HSE06@PBE gives the (11$\bar{2}$0) surface of α-lithium metagallate (R$\bar{3}$m) (8.7 Å film) a valence band maximum below the vacuum level of 7.28 eV. GGA-PBEsol gives Cu$_2$InAlO$_4$ (C2/m) an average electron effective mass of 0.53 m_0.